Computed values

[DFT (LDA)] (11-20) CdCl6Sn surface (R-3, rhombohedral), 9.4 Å thick film: ionization potential (IP) = 7.67 eV
[hybrid DFT (HSE06)] (100) FrLiPo2Zn surface (I-4m2, tetragonal), 6.8 Å thick film: ionization potential (IP) = 4.28 eV
[rev-vdW-DF2] (001) IrPTe surface (Pbca, orthorhombic), 12.2 Å thick film: ionization potential (IP) = 5.16 eV
[AM05] (010) GeN2OTi surface (Cc, monoclinic), 6.0 Å thick film: ionization potential (IP) = 5.11 eV
[PBE0@PBE] (11-20) Ba2Cl2PTl surface (P-6m2, hexagonal), 4.4 Å thick film: ionization potential (IP) = 3.72 eV
[DFT (PBEsol)] CsCuF3 (P4/mbm), (101) surface, 6.7 Å film (remark: doubtful): ionization potential (IP) = 5.49 eV
[DFT (LDA)] (10-10) CsI3Mg surface (P63/mmc, hexagonal), 21.1 Å thick film: ionization potential (IP) = 5.47 eV
[DFT (PBEsol)] (110) CdMgSSe surface (P4/mmm, tetragonal), 10.9 Å thick film: ionization potential (IP) = 4.98 eV
[HLE16] H4NiRb2, (100) surface slab, ca. 9 Å thick, in the ordered crystal's own setting: ionization potential (IP) = 4.15 eV
[optB88-vdW] O3Te (C2/m, monoclinic), two-dimensional structure, 3L: ionization potential (IP) = 9.38 eV
[PBEsol+D3(BJ)] (100) BrO4Rb surface (Pnma, orthorhombic), 14.1 Å thick film: ionization potential (IP) = 6.84 eV
[r²SCAN+SOC] (110) Br5InTl4 surface (I4/m, tetragonal), 14.6 Å thick film: ionization potential (IP) = 5.25 eV
[rev-vdW-DF2] (110) CdS2Zn surface (Pmn21, orthorhombic), 6.8 Å thick film: ionization potential (IP) = 6.01 eV
[hybrid DFT (HSE06)] Cs5CuBi2 (R-3m), (11-20) surface, 9.7 Å film: ionization potential (IP) = 2.34 eV
[r²SCAN+D4] (10-10) Na6OTe2 surface (P-3m1, trigonal), 11.8 Å thick film: ionization potential (IP) = 4.68 eV
[GAM] (100) FNbO3Rb2 surface (I4mm, tetragonal), 10.0 Å thick film: ionization potential (IP) = 3.44 eV